Relaxed structures from a DFT study of interstitial H in amorphous Ga-Sn oxide (Ga:Sn = 1:1)

They can include metastable forms and reference structures, such as a clean host or a free molecule. Learned potentials proposed many of the starting structures, and made any amorphous part.

A periodic cell (Ga28HO98Sn28, charge +1), relaxed in r2SCAN:
155
Lattice="12.3289 0 0 0 12.3289 0 0 0 12.3289" pbc="T T T"
O 3.779 4.886 0.073
Ga 11.226 11.373 0.161
O 5.696 2.824 0.259
Sn 8.158 6.702 0.28
O 6.112 0.054 0.452
O 4.319 7.269 0.546
O 6.728 5.262 0.566
Sn 2.382 6.46 0.569
Sn 11.574 8.197 0.729
Sn 0.576 3.233 0.785
O 9.598 5.197 0.786
O 1.308 8.317 0.775
Sn 3.787 3.101 0.94
O 9.563 8.011 0.899
O 10.17 0.409 0.977
Sn 2.026 0.415 1.143
O 8.439 2.367 1.125
O 8.46 10.486 1.191
O 5.202 10.047 1.429
O 7.113 7.891 1.614
Sn 6.989 3.632 1.678
O 11.947 10.337 1.734
O 3.797 1.24 1.767
O 0.515 1.51 2.043
Sn 6.876 11.361 1.961
O 2.236 3.657 2.066
Ga 1.529 9.546 2.11
Sn 5.174 7.975 2.18
O 12.128 4.378 2.271
O 11.673 7.012 2.323
O 2.431 11.157 2.321
Ga 9.385 1.136 2.482
O 2.454 6.338 2.539
Sn 8.704 8.987 2.489
Sn 10.174 4.566 2.58
O 5.274 3.292 2.728
O 3.189 8.767 2.947
O 7.7 0.608 3.03
O 8.122 4.743 3.026
O 10.326 2.624 3.166
Ga 4.026 10.523 3.256
Sn 1.421 4.936 3.421
O 5.523 6.379 3.439
O 5.33 11.884 3.388
Sn 4.795 1.509 3.548
O 10.563 0.141 3.633
O 10.399 9.087 3.599
O 7.726 10.411 3.704
Sn 11.551 10.753 3.846
Sn 12.018 1.654 3.938
O 5.441 9.117 3.929
O 0.702 9.252 3.851
O 8.139 7.774 4.015
Ga 11.37 7.412 4.083
O 10.573 5.538 4.259
Ga 7.402 6.119 4.384
O 0.716 12.239 4.379
O 3.125 1.422 4.499
O 0.676 3.381 4.54
H 4.981 8.542 4.576
O 3.076 4.367 4.737
O 0.925 6.594 4.786
Ga 7.24 12.231 4.771
Sn 2.245 8.462 4.881
O 6.241 1.573 4.982
Sn 4.576 5.582 5.047
O 3.155 10.444 4.994
O 6.35 4.638 5.078
Ga 7.196 9.168 5.104
O 8.899 3.133 5.581
O 3.766 7.391 5.597
Sn 2.426 12.268 5.601
Ga 7.035 3.077 5.743
Ga 9.796 4.774 5.78
O 11.07 10.573 5.844
O 6.463 10.847 5.8
O 11.423 1.782 5.928
Ga 1.902 3.422 5.923
O 6.387 7.637 5.89
O 8.635 0.183 5.976
O 8.542 6.079 6.001
O 11.139 7.568 5.996
O 8.653 9.32 6.319
Ga 9.668 1.646 6.553
O 1.824 1.739 6.718
Ga 9.37 7.654 6.693
O 1.278 8.569 6.693
Ga 9.385 10.969 6.79
O 4.024 0.086 6.904
Sn 0.33 6.398 6.854
O 11.133 4.93 7.039
Ga 0.066 9.951 6.953
O 1.143 11.493 6.987
O 1.584 4.821 7.076
Ga 5.303 11.097 7.112
O 4.848 5.51 7.166
Sn 5.151 7.544 7.392
Sn 0.126 0.889 7.531
O 6.723 2.841 7.502
O 10.533 0.196 7.677
O 4.596 9.498 7.708
O 9.603 2.739 8.155
O 3.906 2.894 8.37
Ga 11.117 3.791 8.497
O 9.53 7.409 8.479
O 11.306 9.809 8.492
O 6.06 12.134 8.462
O 0.195 2.627 8.583
Sn 5.54 4.147 8.57
O 3.433 7.421 8.551
O 8.847 10.974 8.689
Sn 4.217 0.843 8.812
O 7.463 4.959 8.755
O 0.342 6.961 8.818
O 6.608 7.785 8.815
Ga 2.023 3.001 8.943
Ga 8.026 3.162 9.107
Sn 3.155 9.297 9.209
Ga 8.138 6.578 9.261
O 3.242 11.287 9.257
Ga 10.605 11.515 9.279
O 0.083 12.188 9.302
O 2.361 1.288 9.582
Ga 7.455 11.687 9.633
O 1.937 4.617 9.744
Ga 3.144 5.985 9.69
O 6.344 2.858 9.95
Sn 11.943 8.554 9.907
O 11.325 4.751 10.028
O 4.87 5.469 10.016
O 1.354 9.654 9.972
Ga 6.168 8.701 10.361
Sn 1.659 11.843 10.427
Ga 0.528 5.734 10.529
O 4.87 0.572 10.691
O 7.857 0.811 10.746
O 9.016 3.203 10.728
O 4.421 9.257 10.774
O 6.683 10.419 10.773
O 8.955 6.101 10.878
O 2.185 6.928 10.929
O 10.332 12.185 10.94
O 11.723 7.137 11.298
Ga 6.258 1.586 11.362
Ga 10.085 4.581 11.394
O 6.614 7.259 11.361
O 11.294 9.669 11.571
Sn 9.565 1.562 11.771
Sn 4.91 11.08 11.79
Ga 5.291 5.897 11.855
O 2.974 11.523 12.022
O 0.569 12.168 12.12
O 11.108 2.982 12.196
O 2.153 2.177 12.267
O 0.899 5.091 12.293

A periodic cell (Ga28HO98Sn28, charge +1), relaxed in HSE06:
155
Lattice="12.3289 0 0 0 12.3289 0 0 0 12.3289" pbc="T T T"
O 3.78 4.883 0.093
O 5.684 2.816 0.25
Ga 11.245 11.374 0.16
Sn 8.159 6.691 0.285
O 6.109 0.04 0.466
O 6.735 5.247 0.559
Sn 2.376 6.453 0.573
O 4.316 7.253 0.57
Sn 11.567 8.199 0.728
Sn 0.577 3.236 0.796
O 9.595 5.185 0.79
O 1.298 8.309 0.78
Sn 3.782 3.101 0.95
O 9.557 8 0.904
O 10.155 0.39 0.964
Sn 2.032 0.419 1.144
O 8.434 2.359 1.121
O 8.427 10.452 1.201
O 5.207 10.031 1.426
O 7.112 7.857 1.628
Sn 6.986 3.617 1.658
O 11.943 10.334 1.737
O 3.784 1.252 1.775
O 0.527 1.512 2.043
Sn 6.865 11.34 1.97
O 2.233 3.664 2.067
Ga 1.522 9.542 2.108
Sn 5.177 7.976 2.183
O 12.122 4.384 2.267
O 11.667 7.03 2.314
O 2.434 11.149 2.295
Ga 9.392 1.115 2.476
O 2.427 6.332 2.529
Sn 8.695 8.971 2.496
Sn 10.165 4.534 2.572
O 5.291 3.258 2.711
O 7.715 0.575 3.025
O 8.111 4.718 3.01
O 3.176 8.763 2.958
O 10.334 2.604 3.153
Ga 4.011 10.517 3.258
Sn 1.415 4.935 3.419
O 5.321 11.877 3.366
Sn 4.806 1.493 3.539
O 5.503 6.395 3.462
O 10.586 0.13 3.619
O 10.393 9.085 3.592
O 7.713 10.396 3.702
O 0.705 9.268 3.848
Sn 11.551 10.741 3.846
Sn 12.027 1.642 3.933
O 5.424 9.114 3.925
O 8.116 7.77 4.016
Ga 11.36 7.397 4.072
O 10.549 5.523 4.235
Ga 7.389 6.102 4.351
O 0.72 12.24 4.38
O 3.156 1.396 4.503
O 0.682 3.372 4.521
H 4.974 8.538 4.572
O 3.062 4.396 4.751
O 0.903 6.602 4.772
Ga 7.258 12.233 4.771
Sn 2.232 8.461 4.875
O 6.259 1.573 4.958
O 3.137 10.449 4.99
O 6.323 4.64 5.07
Sn 4.564 5.6 5.071
Ga 7.183 9.174 5.106
O 8.894 3.135 5.585
O 3.745 7.397 5.608
Sn 2.428 12.272 5.6
Ga 7.028 3.085 5.732
Ga 9.788 4.778 5.771
O 11.069 10.563 5.844
O 6.455 10.864 5.79
O 11.43 1.78 5.917
Ga 1.871 3.451 5.93
O 6.365 7.668 5.911
O 8.652 0.182 5.976
O 8.52 6.069 5.969
O 11.105 7.54 5.976
O 8.646 9.325 6.314
Ga 9.678 1.651 6.548
O 1.824 1.755 6.704
Ga 9.335 7.644 6.671
O 1.242 8.565 6.664
Sn 0.301 6.424 6.846
Ga 9.388 10.967 6.789
O 4.013 0.083 6.922
O 1.549 4.866 7.048
O 11.118 4.939 7.036
Ga 0.068 9.97 6.96
O 1.139 11.511 6.974
Ga 5.306 11.108 7.111
O 4.853 5.527 7.182
Sn 5.148 7.558 7.408
Sn 0.138 0.904 7.521
O 6.716 2.871 7.491
O 10.562 0.207 7.673
O 4.605 9.511 7.725
O 9.61 2.748 8.148
O 3.919 2.888 8.397
O 9.485 7.398 8.448
Ga 11.127 3.8 8.491
O 11.339 9.818 8.521
O 6.068 12.141 8.456
O 0.213 2.64 8.567
Sn 5.543 4.147 8.579
O 3.45 7.449 8.583
O 8.867 11.004 8.685
Sn 4.229 0.843 8.817
O 7.452 4.957 8.775
O 0.328 6.98 8.813
O 6.584 7.775 8.844
Ga 2.037 2.994 8.977
Ga 8.034 3.169 9.1
Sn 3.192 9.321 9.234
Ga 8.128 6.575 9.269
O 3.246 11.3 9.261
Ga 10.63 11.533 9.274
O 0.117 12.203 9.291
O 2.387 1.294 9.607
Ga 7.461 11.69 9.632
O 1.933 4.634 9.716
Ga 3.147 5.994 9.695
O 6.361 2.844 9.935
Sn 12 8.573 9.927
O 11.328 4.744 10.035
O 4.859 5.449 10.03
O 1.393 9.665 9.983
Ga 6.178 8.701 10.387
Sn 1.676 11.859 10.431
Ga 0.525 5.734 10.532
O 4.902 0.556 10.678
O 9.033 3.184 10.72
O 7.867 0.797 10.767
O 4.435 9.276 10.797
O 6.683 10.424 10.764
O 8.947 6.094 10.886
O 2.184 6.917 10.94
O 10.369 12.208 10.932
O 11.738 7.154 11.294
Ga 6.267 1.586 11.357
Ga 10.082 4.569 11.397
O 6.612 7.257 11.382
O 11.31 9.668 11.578
Sn 9.572 1.555 11.771
Sn 4.922 11.089 11.799
Ga 5.289 5.89 11.869
O 2.996 11.558 12.013
O 0.593 12.153 12.124
O 11.111 2.974 12.208
O 2.149 2.186 12.285
O 0.909 5.079 12.287

A periodic cell (Ga28HO98Sn28, charge -1), relaxed in r2SCAN:
155
Lattice="12.3289 0 0 0 12.3289 0 0 0 12.3289" pbc="T T T"
O 3.784 4.926 0.086
O 5.709 2.867 0.251
Sn 8.179 6.731 0.253
Ga 11.303 11.437 0.296
O 6.181 0.101 0.443
O 6.768 5.271 0.525
Sn 2.395 6.518 0.599
O 4.352 7.294 0.607
Sn 11.602 8.167 0.647
O 9.611 5.205 0.735
Sn 0.618 3.266 0.78
Sn 3.807 3.129 0.944
O 9.574 7.97 0.941
O 1.328 8.355 0.851
O 10.187 0.457 1.016
O 8.454 2.391 1.103
Sn 2.05 0.409 1.183
O 8.454 10.472 1.203
O 5.274 10.081 1.301
O 7.135 7.853 1.639
Sn 7.01 3.649 1.66
O 3.823 1.274 1.764
O 12.202 10.688 1.951
Sn 6.878 11.36 1.965
O 0.555 1.557 2.071
O 2.269 3.682 2.085
Sn 5.202 8.022 2.248
Ga 1.536 9.632 2.177
O 12.171 4.396 2.267
O 11.677 7.009 2.281
O 2.556 11.193 2.401
Ga 9.391 1.184 2.51
Sn 10.219 4.635 2.542
Sn 8.716 8.992 2.509
O 2.497 6.341 2.562
O 5.307 3.307 2.726
O 7.708 0.644 3.026
O 8.142 4.776 2.986
O 3.165 8.785 3.004
O 10.341 2.688 3.149
Sn 1.451 4.95 3.443
Ga 4.109 10.492 3.391
O 5.366 11.914 3.376
Sn 4.824 1.521 3.544
O 5.548 6.362 3.457
O 10.459 9.154 3.517
O 10.558 0.216 3.703
O 7.796 10.475 3.747
O 5.5 9.222 3.797
O 0.686 9.207 3.934
Sn 11.586 10.828 3.912
Sn 12.024 1.706 3.955
Ga 11.51 7.533 4.029
O 8.158 7.79 4.057
O 10.598 5.537 4.24
Ga 7.385 6.099 4.309
O 3.16 1.425 4.502
O 0.728 12.305 4.45
O 0.685 3.413 4.565
O 3.089 4.373 4.777
O 0.911 6.594 4.764
Ga 7.262 12.208 4.764
Sn 2.306 8.488 4.918
O 6.252 1.558 4.996
Ga 7.012 9.188 5.037
O 6.343 4.597 5.066
Sn 4.6 5.591 5.079
O 3.164 10.46 5.082
O 8.891 3.085 5.578
Sn 2.438 12.308 5.636
Ga 9.801 4.725 5.71
O 3.687 7.303 5.705
Ga 7.031 3.057 5.763
O 6.387 10.869 5.792
O 8.504 6 5.918
O 6.378 7.616 5.913
O 11.089 7.584 5.917
O 11.096 10.551 5.887
O 8.631 0.152 6.007
O 11.426 1.82 5.958
Ga 1.886 3.47 5.976
O 8.567 9.328 6.293
Ga 9.265 7.636 6.43
Ga 9.673 1.612 6.573
O 1.819 1.764 6.722
O 1.256 8.53 6.7
Sn 0.28 6.431 6.814
Ga 9.395 10.927 6.804
O 4.023 0.132 6.936
O 11.108 4.918 6.992
O 1.159 11.5 7.022
O 1.552 4.893 7.078
Ga 0.098 9.943 7.058
Ga 5.275 11.114 7.147
O 4.869 5.503 7.2
Sn 5.091 7.573 7.371
O 6.711 2.821 7.522
Sn 0.131 0.902 7.559
O 10.541 0.201 7.699
O 4.564 9.514 7.74
O 9.605 2.747 8.158
O 9.451 7.257 8.276
O 3.888 2.909 8.445
Ga 11.122 3.816 8.47
O 11.269 9.793 8.504
O 6.073 12.163 8.467
O 0.205 2.66 8.592
Sn 5.534 4.136 8.593
O 3.433 7.433 8.594
O 7.454 4.939 8.735
O 8.862 10.969 8.697
O 0.054 6.979 8.765
O 6.592 7.808 8.805
Sn 4.208 0.846 8.863
Ga 2.012 2.999 9.065
Ga 8.032 3.14 9.118
Ga 8.012 6.574 9.244
Sn 3.113 9.316 9.278
O 3.36 11.325 9.321
Ga 10.647 11.487 9.319
O 0.083 12.223 9.318
O 2.338 1.275 9.615
Sn 10.848 8.101 9.6
Ga 7.473 11.709 9.62
O 1.918 4.675 9.739
Ga 3.174 6.001 9.733
O 6.364 2.878 9.978
O 11.342 4.78 10.004
O 4.895 5.476 10.049
O 1.368 9.77 9.985
Ga 6.166 8.737 10.359
H 9.516 8.831 10.402
Sn 1.653 11.763 10.445
Ga 0.528 5.86 10.517
O 4.888 0.621 10.732
O 7.892 0.848 10.708
O 9.04 3.22 10.73
O 8.98 6.157 10.803
O 4.437 9.253 10.8
O 6.691 10.452 10.753
O 2.195 6.97 10.942
O 10.364 12.2 10.968
O 11.629 7.13 11.251
O 6.635 7.277 11.335
Ga 6.298 1.591 11.397
Ga 10.127 4.583 11.373
Sn 9.604 1.565 11.765
Sn 4.926 11.106 11.807
Ga 5.3 5.935 11.891
O 11.29 9.778 11.892
O 2.99 11.544 12.061
O 0.599 12.278 12.128
O 11.149 3.003 12.185
O 2.19 2.229 12.273
O 0.904 5.154 12.291

A periodic cell (Ga28HO98Sn28, charge -1), relaxed in HSE06:
155
Lattice="12.3289 0 0 0 12.3289 0 0 0 12.3289" pbc="T T T"
O 3.784 4.923 0.109
O 5.692 2.858 0.248
Sn 8.171 6.716 0.259
Ga 11.319 11.44 0.307
O 6.174 0.093 0.457
O 6.768 5.257 0.523
Sn 2.387 6.511 0.604
O 4.343 7.281 0.633
Sn 11.586 8.147 0.635
O 9.609 5.193 0.742
Sn 0.616 3.265 0.792
O 9.559 7.949 0.947
O 1.307 8.341 0.859
O 10.172 0.442 1.006
Sn 3.798 3.127 0.956
O 8.444 2.382 1.098
Sn 2.054 0.408 1.179
O 8.419 10.44 1.213
O 5.279 10.071 1.293
Sn 7.005 3.635 1.646
O 7.133 7.822 1.658
O 3.802 1.286 1.782
O 12.222 10.712 1.971
Sn 6.866 11.344 1.971
O 0.564 1.556 2.07
O 2.264 3.69 2.087
Ga 1.526 9.624 2.174
O 12.163 4.403 2.262
O 11.657 7.027 2.28
Sn 5.209 8.018 2.252
O 2.562 11.179 2.37
Ga 9.393 1.171 2.503
Sn 10.21 4.612 2.543
Sn 8.709 8.978 2.513
O 2.465 6.336 2.553
O 5.324 3.274 2.715
O 7.72 0.613 3.02
O 8.126 4.757 2.973
O 3.144 8.781 3.022
O 10.346 2.672 3.133
Sn 1.44 4.95 3.44
Ga 4.095 10.488 3.385
O 5.355 11.909 3.358
Sn 4.832 1.507 3.541
O 5.532 6.378 3.486
O 10.452 9.179 3.503
O 10.573 0.217 3.694
O 7.778 10.461 3.744
O 5.484 9.223 3.788
Sn 12.028 1.7 3.947
O 0.671 9.196 3.938
Sn 11.59 10.837 3.91
Ga 11.538 7.582 4.014
O 8.143 7.789 4.06
O 10.583 5.498 4.231
Ga 7.377 6.087 4.29
O 0.734 12.312 4.449
O 3.192 1.415 4.521
O 0.697 3.399 4.543
O 3.081 4.403 4.785
O 0.903 6.592 4.756
Ga 7.279 12.203 4.762
Sn 2.303 8.495 4.922
O 6.268 1.555 4.976
Ga 6.999 9.192 5.036
O 6.321 4.601 5.069
Sn 4.593 5.608 5.106
O 3.142 10.47 5.072
O 8.88 3.082 5.585
Sn 2.441 12.317 5.639
Ga 9.788 4.721 5.704
O 3.68 7.315 5.721
Ga 7.019 3.06 5.757
O 6.381 10.879 5.785
O 11.431 1.819 5.947
O 8.492 5.998 5.9
O 6.365 7.644 5.937
O 11.071 7.566 5.887
O 11.098 10.55 5.88
O 8.647 0.148 6.003
Ga 1.875 3.48 5.965
O 8.569 9.332 6.29
Ga 9.25 7.633 6.408
Ga 9.681 1.615 6.568
O 1.82 1.774 6.716
O 1.235 8.534 6.675
Sn 0.253 6.429 6.788
Ga 9.399 10.925 6.803
O 4.018 0.131 6.949
O 11.088 4.923 6.993
O 1.153 11.518 7.005
O 1.519 4.903 7.051
Ga 0.102 9.959 7.051
Ga 5.28 11.124 7.148
O 4.873 5.519 7.219
Sn 5.092 7.585 7.39
Sn 0.138 0.915 7.548
O 6.704 2.848 7.518
O 10.563 0.213 7.694
O 4.573 9.524 7.752
O 9.609 2.754 8.153
O 9.441 7.267 8.263
O 3.904 2.905 8.463
Ga 11.13 3.819 8.468
O 11.29 9.801 8.508
O 6.082 12.169 8.462
O 0.217 2.666 8.58
Sn 5.539 4.139 8.604
O 3.455 7.459 8.627
O 7.451 4.943 8.746
O 0.036 6.973 8.734
O 8.879 10.995 8.696
O 6.583 7.798 8.834
Sn 4.217 0.847 8.867
Ga 2.022 2.998 9.072
Ga 8.04 3.154 9.114
Ga 8.02 6.575 9.243
Sn 3.143 9.341 9.293
O 3.363 11.342 9.313
Ga 10.668 11.504 9.312
O 0.113 12.232 9.303
O 2.361 1.287 9.633
Sn 10.859 8.092 9.566
Ga 7.478 11.712 9.622
O 1.919 4.686 9.713
Ga 3.176 6.009 9.737
O 6.384 2.876 9.974
O 11.341 4.774 10.011
O 1.406 9.79 9.994
O 4.884 5.459 10.064
Ga 6.173 8.736 10.384
H 9.559 8.826 10.397
Sn 1.669 11.776 10.442
Ga 0.529 5.847 10.526
O 4.922 0.605 10.714
O 7.899 0.834 10.732
O 9.057 3.202 10.724
O 6.692 10.454 10.748
O 8.965 6.152 10.812
O 4.449 9.276 10.811
O 2.192 6.951 10.956
O 10.401 12.226 10.958
O 11.64 7.14 11.23
Ga 6.304 1.592 11.397
Ga 10.126 4.568 11.381
O 6.621 7.279 11.367
Sn 9.609 1.557 11.764
Sn 4.938 11.113 11.815
Ga 5.294 5.929 11.907
O 11.266 9.776 11.938
O 3.015 11.582 12.046
O 0.621 12.256 12.13
O 11.151 2.993 12.195
O 2.184 2.235 12.292
O 0.911 5.139 12.29

A periodic cell (Ga28HO98Sn28, charge +1), relaxed in r2SCAN:
155
Lattice="12.3289 0 0 0 12.3289 0 0 0 12.3289" pbc="T T T"
O 0.919 5.091 0.005
O 3.794 4.903 0.077
O 5.691 2.825 0.246
Ga 11.243 11.37 0.178
Sn 8.2 6.698 0.26
O 6.167 0.081 0.419
O 6.763 5.253 0.54
Sn 2.411 6.469 0.625
O 4.364 7.265 0.612
Sn 0.589 3.218 0.797
O 9.629 5.195 0.787
Sn 11.616 8.206 0.769
O 1.35 8.327 0.826
Sn 3.787 3.106 0.929
O 9.606 7.999 0.914
O 10.164 0.397 0.978
O 8.463 2.383 1.101
Sn 2.058 0.392 1.182
O 8.441 10.46 1.166
O 5.271 10.066 1.31
Sn 6.988 3.612 1.648
O 7.159 7.837 1.607
O 3.825 1.249 1.752
O 11.969 10.335 1.758
Sn 6.881 11.373 1.95
O 0.534 1.499 2.062
O 2.245 3.651 2.077
Sn 5.232 8.021 2.227
Ga 1.586 9.556 2.163
O 12.132 4.357 2.287
O 11.724 6.993 2.339
O 2.506 11.151 2.372
Ga 9.39 1.137 2.479
Sn 8.718 8.986 2.475
Sn 10.184 4.555 2.584
O 2.494 6.312 2.595
O 5.279 3.31 2.724
O 7.683 0.673 3.001
O 8.122 4.741 2.997
O 3.205 8.752 3
O 10.323 2.618 3.176
Sn 1.415 4.919 3.437
Ga 4.123 10.469 3.389
O 5.36 11.907 3.364
Sn 4.797 1.517 3.539
O 5.553 6.396 3.508
O 10.562 0.131 3.633
O 10.411 9.057 3.594
O 7.877 10.534 3.706
O 5.549 9.211 3.806
Sn 12.017 1.639 3.946
O 0.722 9.248 3.89
Sn 11.548 10.736 3.855
O 8.079 7.818 4.022
Ga 11.4 7.401 4.094
O 10.521 5.559 4.26
Ga 7.423 6.082 4.267
O 0.708 12.217 4.386
O 3.118 1.37 4.465
O 0.655 3.376 4.555
O 3.062 4.299 4.759
O 0.903 6.571 4.803
Ga 7.257 12.29 4.751
Sn 2.285 8.44 4.902
O 6.232 1.597 4.986
Sn 4.564 5.5 5.04
Ga 7.199 9.313 4.997
O 6.365 4.627 5.08
O 3.183 10.416 5.07
H 5.507 8.024 5.153
O 8.897 3.166 5.603
Sn 2.415 12.251 5.602
O 3.696 7.255 5.682
Ga 7.037 3.076 5.77
Ga 9.749 4.828 5.804
O 6.186 7.838 5.848
O 6.434 10.911 5.761
O 11.43 1.773 5.934
O 11.048 10.555 5.852
O 8.634 0.218 5.983
Ga 1.853 3.418 5.959
O 8.466 6.137 5.97
O 11.119 7.576 6.005
O 8.592 9.348 6.305
Ga 9.678 1.668 6.562
O 1.82 1.718 6.709
Ga 9.342 7.696 6.671
O 1.269 8.544 6.701
Ga 9.369 10.987 6.782
O 4.007 0.081 6.907
Sn 0.32 6.417 6.878
Ga 0.054 9.933 6.955
O 1.129 11.475 6.989
O 1.556 4.821 7.104
O 11.1 4.961 7.054
Ga 5.271 11.071 7.09
O 4.893 5.486 7.171
Sn 0.131 0.88 7.543
O 6.725 2.819 7.527
Sn 5.029 7.5 7.456
O 10.539 0.197 7.686
O 4.54 9.477 7.706
O 9.618 2.743 8.165
O 3.906 2.896 8.387
O 6.045 12.103 8.439
Ga 11.128 3.804 8.5
O 9.477 7.429 8.455
O 11.316 9.8 8.512
O 0.207 2.636 8.572
Sn 5.548 4.131 8.601
O 3.353 7.405 8.603
O 8.853 10.969 8.675
Sn 4.214 0.83 8.809
O 7.472 4.944 8.754
O 0.332 6.966 8.849
O 6.565 7.765 8.765
Ga 2.026 3.006 8.976
Ga 8.036 3.143 9.122
Sn 3.136 9.308 9.241
Ga 8.127 6.565 9.263
O 3.225 11.292 9.263
Ga 10.611 11.508 9.28
O 0.091 12.192 9.318
O 2.364 1.294 9.595
Ga 7.452 11.685 9.603
O 1.937 4.614 9.787
Ga 3.146 5.971 9.772
Sn 11.955 8.56 9.942
O 6.357 2.867 9.979
O 11.351 4.744 10.043
O 4.887 5.488 10.028
O 1.353 9.662 10.023
Ga 6.176 8.7 10.331
Sn 1.664 11.861 10.458
Ga 0.533 5.739 10.577
O 4.885 0.56 10.677
O 7.877 0.822 10.692
O 9.038 3.197 10.73
O 6.695 10.413 10.739
O 4.433 9.242 10.765
O 8.989 6.091 10.863
O 10.346 12.168 10.946
O 2.193 6.935 10.988
O 11.742 7.143 11.334
O 6.656 7.257 11.319
Ga 6.272 1.565 11.368
Ga 10.108 4.564 11.402
O 11.311 9.668 11.604
Sn 9.576 1.547 11.76
Sn 4.937 11.073 11.798
Ga 5.317 5.92 11.88
O 2.993 11.531 12.032
O 11.127 2.964 12.201
O 0.583 12.171 12.155
O 2.16 2.168 12.276

A periodic cell (Ga28HO98Sn28, charge +1), relaxed in HSE06:
155
Lattice="12.3289 0 0 0 12.3289 0 0 0 12.3289" pbc="T T T"
O 3.794 4.899 0.098
O 5.678 2.819 0.239
Ga 11.26 11.371 0.176
Sn 8.198 6.689 0.265
O 6.162 0.072 0.432
O 6.767 5.241 0.537
Sn 2.403 6.461 0.627
O 4.36 7.25 0.636
Sn 0.589 3.22 0.807
O 9.622 5.184 0.792
Sn 11.609 8.209 0.765
O 1.339 8.317 0.83
Sn 3.781 3.106 0.941
O 9.598 7.992 0.915
O 10.152 0.379 0.965
O 8.456 2.376 1.097
Sn 2.064 0.395 1.18
O 8.411 10.43 1.179
O 5.28 10.051 1.295
Sn 6.986 3.601 1.631
O 7.159 7.806 1.622
O 3.808 1.262 1.766
O 11.964 10.33 1.761
Sn 6.868 11.352 1.956
O 0.546 1.5 2.062
O 2.241 3.659 2.078
Sn 5.237 8.019 2.229
Ga 1.58 9.548 2.162
O 12.125 4.364 2.282
O 11.713 7.012 2.33
O 2.506 11.142 2.346
Ga 9.396 1.116 2.472
Sn 8.712 8.971 2.481
Sn 10.174 4.527 2.577
O 2.462 6.308 2.583
O 5.297 3.275 2.709
O 7.697 0.64 2.993
O 8.11 4.72 2.987
O 3.19 8.749 3.016
O 10.331 2.599 3.162
O 5.349 11.898 3.342
Sn 1.407 4.919 3.434
Ga 4.106 10.465 3.393
Sn 4.81 1.5 3.532
O 5.534 6.409 3.532
O 10.586 0.121 3.618
O 10.405 9.059 3.589
O 7.864 10.521 3.704
O 5.536 9.213 3.793
Sn 12.025 1.627 3.94
O 0.722 9.261 3.888
Sn 11.551 10.726 3.855
O 8.06 7.816 4.022
Ga 11.39 7.389 4.083
O 10.507 5.541 4.238
Ga 7.408 6.071 4.25
O 0.714 12.22 4.387
O 3.155 1.353 4.48
O 0.662 3.365 4.535
Ga 7.278 12.285 4.748
O 3.048 4.331 4.77
O 0.886 6.578 4.792
Sn 2.27 8.441 4.9
O 6.253 1.593 4.963
Ga 7.187 9.316 4.996
O 6.337 4.626 5.076
Sn 4.552 5.517 5.065
O 3.164 10.424 5.067
H 5.487 8.034 5.165
O 8.893 3.165 5.606
Sn 2.418 12.259 5.604
O 3.687 7.271 5.691
Ga 7.029 3.081 5.759
Ga 9.746 4.827 5.793
O 6.427 10.922 5.751
O 11.436 1.771 5.923
O 8.455 6.125 5.941
O 6.162 7.866 5.861
O 11.049 10.546 5.853
O 8.653 0.213 5.981
Ga 1.829 3.441 5.96
O 11.091 7.549 5.986
O 8.585 9.35 6.301
Ga 9.688 1.671 6.558
O 1.819 1.734 6.698
Ga 9.316 7.686 6.651
O 1.238 8.544 6.676
Ga 9.373 10.981 6.782
O 3.998 0.079 6.926
Sn 0.294 6.436 6.87
Ga 0.058 9.953 6.963
O 1.125 11.494 6.977
O 1.525 4.857 7.075
O 11.087 4.966 7.052
Ga 5.277 11.084 7.09
O 4.895 5.504 7.186
Sn 0.141 0.895 7.535
O 6.718 2.848 7.516
Sn 5.027 7.513 7.468
O 10.565 0.209 7.683
O 4.55 9.49 7.72
O 9.623 2.751 8.158
O 3.919 2.889 8.412
O 9.437 7.421 8.428
O 6.055 12.111 8.434
Ga 11.136 3.81 8.496
O 11.346 9.81 8.538
O 0.223 2.647 8.559
Sn 5.551 4.131 8.61
O 3.372 7.432 8.631
O 8.872 10.998 8.671
Sn 4.225 0.83 8.816
O 7.461 4.942 8.773
O 0.319 6.983 8.84
O 6.541 7.756 8.791
Ga 2.038 3 9.004
Ga 8.043 3.151 9.116
Ga 8.12 6.561 9.269
Sn 3.169 9.331 9.259
O 3.228 11.305 9.266
Ga 10.634 11.524 9.274
O 0.124 12.205 9.308
O 2.39 1.3 9.619
Ga 7.458 11.687 9.604
O 1.934 4.63 9.757
Ga 3.148 5.98 9.774
O 6.373 2.852 9.965
O 11.35 4.739 10.049
O 4.876 5.467 10.042
Sn 12.007 8.576 9.956
O 1.387 9.671 10.027
Ga 6.183 8.7 10.354
Sn 1.68 11.875 10.46
Ga 0.53 5.737 10.58
O 4.917 0.543 10.665
O 7.885 0.806 10.717
O 9.055 3.178 10.722
O 6.694 10.417 10.73
O 4.444 9.261 10.782
O 8.979 6.085 10.871
O 10.383 12.191 10.938
O 2.192 6.922 10.998
O 11.756 7.159 11.329
O 6.651 7.256 11.341
Ga 6.279 1.563 11.368
Ga 10.104 4.553 11.406
O 11.327 9.667 11.607
Sn 9.581 1.541 11.761
Sn 4.948 11.079 11.806
Ga 5.313 5.913 11.894
O 3.015 11.564 12.022
O 11.129 2.957 12.212
O 0.606 12.155 12.157
O 2.156 2.176 12.294
O 0.927 5.078 12.327
